Computed values

We ran scalar-relativistic r²SCAN on an isolated S⁰–Ga⁰ atom pair (sulfur projectile, gallium target at rest, energies in the laboratory system, classical scattering by the repulsive branch of the lowest state identified) (remark: not checked against measurements) and found that its elastic stopping cross section at 146 eV is 202 eV Å², its elastic stopping cross section at 438 eV is 355 eV Å², its elastic stopping cross section at 1460 eV is 618 eV Å² and its elastic stopping cross section at 4379 eV is 876 eV Å². We ran rev-vdW-DF2 on OH-covered Si-terminated Mo$_{3}$Si(110) (A = 1.35 nm²) (remark: lies above a mixture of thinner and denser layers in rev-vdW-DF2) and found that its surface work function at 3.0 adsorbates/nm² is 4.50 eV, its average net Bader charge on each adsorbate at 3.0 nm^-2 is -0.79 e, its surface work function at 5.9 adsorbates/nm² is 4.40 eV and its average net Bader charge on each adsorbate at 5.9 nm^-2 is -0.76 e. When gaseous [NbF5]2 (name: niobium pentafluoride dimer) is calculated with r²SCAN-D4//ωB97X-D3(BJ) (remark: not checked against measurements), the IE_v is 13.40 eV, the IP_ad is 12.69 eV, the vertical EA is 2.23 eV, the electron affinity (adiabatic) is 2.64 eV and the vertical electron detachment energy of the anion is 3.47 eV. We ran r²SCAN on a free-standing (110) nanofilm (thickness 1.13 nm) of MoSi$_{2}$ (#139) (5 monolayers) and found that its density of states at the Fermi level is 0.266 states/(eV atom). We ran RPBE//rev-vdW-DF2 on the elementary step CC(O)CC(C)O* + * → CC(O)CCO* + C* on Mo(321) and found that its activation energy (E$_{a}$) relative to the adsorbed reactant state is 1.17 eV. We ran r²SCAN+rVV10 on the reaction Ru(tmm)(CO)3 → Ru(tmm)(CO)2* + CO* (with further changes of bonds; Ru(tmm)(CO)3 = tricarbonyl(trimethylenemethane)ruthenium) on pristine NiSi(010) in the Pnma setting, where b is the smallest lattice parameter (supercell area of 1.13 nm²) (remark: not checked against measurements; other bonds change too; the slab has a lower form) and found that its energy change of reaction from isolated reactants to adsorbed products is -2.29 eV. We ran rev-vdW-DF2 on the reaction Ru(cod)(CO)3* → Ru(cyclo[CCH2CH2CHCHCH2CH2CH])(CO)3* + H* on Ru(0001) (cod: 1,5-cyclooctadiene) and found that its d(C–H) at the transition state for the bond being cleaved is 1.52 Å, its absolute value of the transition-state imaginary frequency, frozen slab is 525 cm^-1, its q$_{ads}$(TS), net Bader charge is -1.25 e and its zero-point energy correction to the forward activation energy is -0.20 eV. We ran rev-vdW-DF2 on r²SCAN+rVV10 geometries on one Cs atom on a freestanding ML h-BN membrane with a single B-site vacancy (V_B) (remark: the same calculation in r2SCAN+rVV10 missed its lab check) and found that its maximum binding energy over all sites, relative to the free atom (positive = bound) is 4.23 eV, its E$_{TS}$ (through-sheet penetration, free atom = 0) is 3.39 eV, its ΔE$_{min}$ (ref. adatom on pristine sheet) is -3.93 eV and its energy relative to an adatom on the pristine sheet at the transition state for passing through is 3.69 eV. We ran HSE06 (partly with r²SCAN force constants) + T-matrix and Boltzmann transport on a zirconium substitutional on hafnium in monoclinic HfO$_{2}$ (neutral defects, 1 × 10²⁰ cm⁻³, 300 K, RTA) (remark: the same calculation in r2SCAN missed its lab check; the host's anharmonic force constants fit less well than usual) and found that its phonon frequency at 50% cumulative lattice thermal conductivity is 2.3 THz and its phonon mean free path at 50% cumulative thermal conductivity is 42 nm. We ran transition-state theory on HSE06-D3(BJ)//r²SCAN+rVV10 on the reaction Mo(C6H6)2 → Mo(C6H6)* + C6H6 at a full inhibitor layer of acetylacetone (enol) (bound by Hacac + OH* → C5H7O2* + H2O; 3.6 per nm²), less one molecule per cell, on a-Al$_{2}$O$_{3}$ (7.2 OH/nm²) (lateral cell area 1.11 nm², under 10 Pa of gas) (remark: not checked against measurements; a lower path may exist; a structure isn't fully relaxed; from a constrained structure, not a true saddle; one patch of a glass that a learned potential made; the constraint may raise the top; the slab has a lower form; the true top may be higher; with estimated vibrations) and found that its log10 of the net rate per site in s⁻¹ at 150 °C, ignoring competing reactions is -24.3, its log10 of the net rate per site in s⁻¹ at 250 °C, ignoring competing reactions is -19.5 and its log10 of the net rate per site in s⁻¹ at 350 °C, ignoring competing reactions is -16.2. We ran harmonic transition-state theory on rev-vdW-DF2 on BN(C(CH$_{3}$)(NCH$_{3}$))(CH$_{3}$)_ad → Me-amd_ad + B_ad at the iridium (111) surface (Me-amd: N,N'-dimethylacetamidinate) (remark: this method missed its lab check on barriers) and found that its log₁₀ of the forward rate constant k$_{f}$ (s⁻¹) at 200 °C is -2.5, its log₁₀ of the forward rate constant k$_{f}$ (s⁻¹) at 300 °C is 0.1, its log₁₀ of the forward rate constant k$_{f}$ (s⁻¹) at 400 °C is 2.0 and its log10 of the site-normalized backward rate constant in s⁻¹ at unit coverages, 300 °C is 7.4. We ran rev-vdW-DF2//r²SCAN+rVV10 on tricarbonyl(trimethylenemethane)ruthenium adsorbed on a full inhibitor layer of butylamine (bound by BuNH2 → C4H10N* + ½ H2; 5.6 per nm²) on clean (100)-oriented TiN surface (supercell area of 1.78 nm²) (remark: not checked against measurements; its electronic state is in doubt) and found that its adsorption energy of the intact molecule, negative when bound is -0.24 eV. When the gas-phase dissociative ionization e⁻ + ZnCl(OMe) → ZnCl⁺ + OCH3 + 2 e⁻ is calculated with CCSD(T)//ωB97X-D3(BJ) (remark: not checked against measurements), the reaction threshold energy from thermochemistry at 0 K is 12.54 eV. When the reaction NHNH* → 2 NH* on N-terminated ε-TaN(10-11) is calculated with harmonic transition-state theory on r²SCAN+rVV10//rev-vdW-DF2 (remark: the same calculation in rev-vdW-DF2 missed its lab check on barriers), the log₁₀ of the forward rate constant k$_{f}$ (s⁻¹) at 200 °C is 4.9, the log₁₀ of the forward rate constant k$_{f}$ (s⁻¹) at 300 °C is 6.5, the log₁₀ of the forward rate constant k$_{f}$ (s⁻¹) at 400 °C is 7.5, the log10 of the site-normalized backward rate constant in s⁻¹ at unit coverages, 300 °C is -13.0 and the log10 of the reactive sticking probability at 300 °C is 0.0. When P21/c-phase ZrO$_{2}$ doped with calcium (3.12% of cations), with oxygen vacancies on 1.56% of oxygen sites for charge compensation and on another 1.56% without compensation (fully relaxed, single Zr$_{31}$CaO$_{62}$ SQS) is calculated with HSE06 on r²SCAN+rVV10 geometries (remark: not checked against measurements), the energy difference from the polar Pca2_1 phase, E − E(Pca2_1) is -49.9 meV per formula unit. We ran CCSD(T)//ωB97X-D3(BJ) on the gas-phase ion-pair formation e⁻ + ScHEt2 → ScEt2⁺ (rearranged) + H⁻ + e⁻ (remark: not checked against measurements) and found that its reaction threshold energy from thermochemistry at 0 K is 7.88 eV. We ran r²SCAN+rVV10 on the reaction O-H* + P(NMe2)3 → O-P(NMe2)2* + HNMe2 (first ligand exchange) on hydroxylated α-cristobalite SiO$_{2}$(101) with 4.9 single silanols per nm² (surface supercell of 1.63 nm²) and found that its ΔE$_{ZPE}$ of the intrinsic activation barrier (adsorbed state → TS) is 0.02 eV, its ΔZPE of the transition state relative to the separated reactants is 0.05 eV, its ZPE correction to the adsorption energy of the unreacted adsorbed state is 0.03 eV and its ΔZPE of reaction (separated reactants → separated products) is -0.01 eV. When substitutional W on the Sc site at the Σ5 (210)[001] symmetric tilt grain boundary in L1₂-ordered Al$_{3}$Sc (1.12 nm² per solute atom) is calculated with r²SCAN (remark: not checked against measurements), the segregation energy at the most stable site, relative to a substitutional site in bulk Al$_{3}$Sc (negative = favorable segregation) is -0.43 eV. When a vacancy of Si in 4H-SiC (P63mc) (on the hexagonal site of Si, net spin 2 μB at charge 0 and 3 μB at charge -1, in a metastable form at charge 0) is calculated with DD-r²SCAN (remark: may be a broken-symmetry spin state; such barriers missed their lab check, and real ones can be far lower), the classical barrier for hole capture at charge state -1 (configuration-coordinate diagram) is 1.58 eV and the Marcus barrier for hole capture in charge state -1 is 1.50 eV. When the aqueous complexation of [Ge(OH)$_{4}$] by H$_{3}$PO$_{4}$ to produce [Ge(H$_{2}$PO$_{4}$)(OH)$_{3}$(H$_{2}$O)] (ligand, in any protonation state: phosphate) is calculated with ωB97M-V/SMD//B3LYP-D4 with 12 explicit outer waters (remark: not checked against measurements, and ωB97M-V/SMD's mean absolute error on binding constants is 1.8 log units), the log K$_{eq}$ at 25 °C is 0.2 and the standard reaction Gibbs energy at 25 °C is -1.0 kJ mol⁻¹. We ran scalar-relativistic r²SCAN on an isolated pair of neutral Mo and Te atoms (lowest electronic state found, relative to the separate atoms) (remark: not checked against measurements) and found that its pair potential V(r) at r = 1.4 Å is 52.20 eV, its pair potential V(r) at r = 1.5 Å is 34.78 eV, its pair potential V(r) at r = 1.6 Å is 22.03 eV, its pair potential V(r) at r = 1.8 Å is 7.756 eV, its pair potential V(r) at r = 2 Å is 1.172 eV and its pair potential V(r) at r = 2.2 Å is -1.562 eV. We ran B2GP-PLYP-D3(BJ)//ωB97X-D3(BJ) on the gas-phase dissociative electron attachment e⁻ + SnH2Et2 → SnH2Et⁻ + C2H5 (remark: not checked against measurements) and found that its reaction threshold energy from thermochemistry at 0 K is 0.99 eV. We ran r²SCAN on HSE06 geometries on an arsenic substitutional on zirconium in monoclinic ZrO$_{2}$ (#14) (charge 0, spin 1/2, about C1 symmetry, nucleus: O with 1 As at 1.78 Å and 2 Zr at 2.18 to 2.25 Å, 1.78 Å from the atom with the most spin) (remark: this charge is never the stable one) and found that its nuclear quadrupole coupling constant of ¹⁷O is -7.00 MHz and its net spin within the atom's Voronoi cell is 0.086 electrons. We ran PBE0-D3(BJ)//ωB97X-D3(BJ) on the gas-phase ion-pair formation e⁻ + InCl3(NMe3) → InCl2(NMe3)⁺ + Cl⁻ + e⁻ (remark: not checked against measurements) and found that its reaction threshold energy from thermochemistry at 0 K is 7.20 eV. We ran rev-vdW-DF2//r²SCAN+rVV10 on the etch step (*Si)3SiF + MeOH(g) → (*Si)3Si(OCH3) + HF(g) (MeOH replacing F) on F-terminated Si(111) (one F per surface Si atom) (in-plane cell area of 1.15 nm²) (remark: r2SCAN+rVV10 missed its lab check on barriers) and found that its activation energy from the adsorbed state is 0.73 eV, its transition-state energy relative to the separated reactants is 0.39 eV, its reverse activation barrier with respect to the adsorbed final state is 0.55 eV and its effective activation energy E$_{a}$,eff (largest rise from any state to any subsequent state, desorption included) is 0.73 eV. We ran BEEF-vdW on rescaled rev-vdW-DF2 geometries on magnesium incorporated at one Si lattice site 4.5 Å beneath the IrSi(011) surface (Si-terminated) (unit cell with b < a < c) (remark: the same calculation in rev-vdW-DF2 missed its lab check on pure metals; a whole plane shifted sideways, so it may depend on the slab's size) and found that its Mg_Si defect formation energy with chemical potentials from solid Mg and solid Si is 1.64 eV. When a Ga atom (bonded to 4 O; 3.87 Å from the defect) at an O vacancy (charge +2; the missing O was bonded to 1 In, 1 Ga and 2 Zn; nearest metals Zn at 2.4 Å, In at 2.5 Å, Zn at 2.7 Å, Zn at 2.9 Å and Ga at 3.0 Å) in amorphous In-Ga-Zn oxide (In:Ga:Zn = 1:1:2) is calculated with LAK on r²SCAN geometries (remark: such values missed their lab check; a learned potential made the glass; includes a lasting rearrangement of the glass; the sign means little, as η is near 1), the gallium-71 quadrupolar coupling C_Q is 14.7 MHz. When an In atom (neighbours O at 2.10, 2.12, 2.15, 2.19, 2.22 and 2.41 Å; nearest metal Ga at 2.95 Å) in non-crystalline In-Ga oxide of metal composition In:Ga = 3:1 (quenched sample no. 4, free of defects) is calculated with HSE06 ΔSCF on r²SCAN geometries (remark: not checked against measurements; a learned potential made the glass), the In 3d core-level shift (CLS) from the mean In binding energy in the pristine film is -0.19 eV. We ran r²SCAN ΔSCF on HSE06 geometries on a Si atom (bonded to 4 N at 1.70 to 1.87 Å; 3.1 Å from the defect's centre; 2.2 Å into the amorphous Si3N4 from the interface at the metal face (0001) of Al0.25Ga0.75N) at an N dangling bond (backed by two Si) (charge +1; 3.5 Å into the amorphous Si3N4 from the interface at the metal face (0001) of Al0.25Ga0.75N) in a stack of polar-oriented Al$_{0.25}$Ga$_{0.75}$N with Si$_{3}$N$_{4}$ overlayers (remark: atoms' shifts narrowly missed their lab check; one small model of the interface; the frozen core made Si's shifts 12% too large in test molecules) and found that its ΔBE(Si 2p) vs. the interior mean of defect-free amorphous Si$_{3}$N$_{4}$ is 0.55 eV. When acetic acid adsorbed on diamond(100)-(2×1), with one H on each dimer atom (0.99 intact molecules per nm²) is calculated with r²SCAN+rVV10, the energy cost of deforming the surface to its adsorbed geometry is 0.00 eV, the adsorbate distortion energy is 0.00 eV, the E$_{int}$ between the deformed adsorbate and surface is -0.31 eV and the non-local dispersion part of the adsorption energy is -0.21 eV. When an In atom (bonded to 6 O; 3.70 Å from the defect) at an O vacancy (charge 0; the missing O was bonded to 2 In and 2 Zn; nearest metals In at 1.7 Å, Zn at 2.2 Å, In at 2.4 Å, Zn at 2.6 Å and Zn at 3.3 Å) in non-crystalline In-Zn oxide of metal composition In:Zn = 2:1 is calculated with r²SCAN (remark: not checked against measurements; a learned potential made the glass; with the core hole its sign may differ), the initial-state chemical shift of the In 1s binding energy from its mean in the defect-free film is 0.01 eV and the initial-state In 1s core-level binding energy shift relative to the same atom in the defect-free structure is 0.09 eV. When ZrB$_{2}$ (#191) (structure type AlB$_{2}$, shear plane (0001), shear direction [1$\bar{1}$00], other σ$_{ij}$ = 0) is calculated with RPBE (remark: not checked against measurements; in r2SCAN an instability sets in before the peak), the engineering shear strain at peak shear stress is 28 %.